compound	symmetry	method	bulk modulus [GPa]	observed
cesium hafnium tantalum nitride CsHf4Ta2N9	P-1	r2SCAN	80	-
magnesium tin antimonide MgSn2Sb2	Cmc2_1	r2SCAN+rVV10	36	-
LaNiAl	Pnma	r2SCAN	78	-
intermetallic TaIr3Pd2	P4mm	r2SCAN	273	-
intermetallic FeCo2Pd6	P-31m	r2SCAN	182	-
C2O5F2	P41212	r2SCAN+rVV10	16	-
LiCrVO4	Imma	r2SCAN+U	132	-
Ti8IrPt7Ge8	Imm2	r2SCAN	164	-
CsGeSe2	C2/m	r2SCAN+rVV10	17	-
B7AsO12	P2_13	r2SCAN	13	-
calcium lanthanum copper silicide CaLaCu3Si	Cmmm	r2SCAN	70	-
calcium scandium hafnium nitride CaScHf3N5	C2/m	PBEsol	224	-
ScZrCu2As3	P21/m	r2SCAN	109	-
scandium copper antimonide ScCuSb	P3m1	r2SCAN	87	-
Mn5Ge4O18	C2/m	r2SCAN	232	-
Zr4C3As	P63/mmc	r2SCAN	196	-
nickel indium gallium nitride Ni8In3GaN2	P2_1/m	r2SCAN	160	-
hafnium tantalum nitride Hf5Ta3N12	R-3	r2SCAN	254	-
Al5Ba3KSiO12Te	P2	r2SCAN	89	-
intermetallic Mg4NbRh4Ga	Amm2	r2SCAN	109	-
TiW3C4	R3m	r2SCAN	364	-
Ge34Sb5	P-1	r2SCAN+rVV10	61	-
K3La2V3O12	Ia-3d	r2SCAN	58	-
niobium antimonide Nb7Sb	I4/mmm	r2SCAN	170	-
Mg5N2Te2	Pbam	r2SCAN+rVV10	73	-
magnesium metagermanate (MgGeO3)	Pnma	r2SCAN+rVV10	137	bulk modulus 229 GPa (perovskite)
Na5Nd4Cu(BO3)6	Cm	r2SCAN	96	-
intermetallic NbPd3	P6_3/mmc	PBEsol	226	-
intermetallic W3Al	P4/mmm	r2SCAN	260	-
intermetallic Rh5AgSn2	I4_1/amd	PBEsol	207	-
ordered K0.5Li0.5S2	C2/c	r2SCAN	11	-
KTl3Cr2V2Cl10F2	P1	r2SCAN	15	-